Simulation summary

Q: What does DFT-r2SCAN give for FeCoAl2 in Fm-3m (at 15 GPa)?
A: The elastic tensor component C$_{44}$ is 192.3 GPa, the Hill-averaged Poisson ratio is 0.233, the isotropic aggregate V$_{P}$ is 8.587 km/s, the shear sound speed (polycrystalline) is 5.068 km/s and the Debye temperature Θ$_{D}$ from the average sound velocity is 760.7 K.

Q: What does DFT-PBEsol give for AlNi$_{2}$Mg in Fm$\bar{3}$m, cubic?
A: The elastic tensor component C$_{44}$ is 99.71 GPa, the Hill-averaged Poisson ratio is 0.315, the isotropic aggregate V$_{P}$ is 6.120 km/s, the shear sound speed (polycrystalline) is 3.183 km/s and the Debye temperature Θ$_{D}$ from the average sound velocity is 457.0 K.

Q: What does SevenNet-0 (machine-learned potential) give for ZnPd$_{2}$Mg in P4/mmm, tetragonal (remark: doubtful: it relaxed to a cell whose proportions differ from the given one's by over 8%)?
A: The elastic tensor component C$_{44}$ is 43.03 GPa, the Hill-averaged Poisson ratio is 0.414, the isotropic aggregate V$_{P}$ is 4.247 km/s, the shear sound speed (polycrystalline) is 1.628 km/s and the Debye temperature Θ$_{D}$ from the average sound velocity is 221.2 K.

Q: What does PET-OMAD-S (machine-learned potential) give for chernovite (YAsO$_{4}$)?
A: The elastic tensor component C$_{44}$ is 60.71 GPa, the largest normal-mode wavenumber at the simulation cell's Brillouin-zone center is 851.0 cm-1, the Hill-averaged Poisson ratio is 0.313, the isotropic aggregate V$_{P}$ is 6.604 km/s, the shear sound speed (polycrystalline) is 3.444 km/s and the Debye temperature Θ$_{D}$ from the average sound velocity is 485.4 K.